## wurtzite AlN, Be_Al-Ti_Al complex, in its lowest form at each charge
HSE06 results
remark: its two charges lie on unlike sites or axes; not checked against measurements
(0/+1) thermodynamic transition level above the valence band edge: 0.40 eV
pressure coefficient of the (+1/0) transition level relative to the valence band maximum: -18 meV/GPa
linear pressure coefficient of E_CBM − ε(+1/0): 62 meV/GPa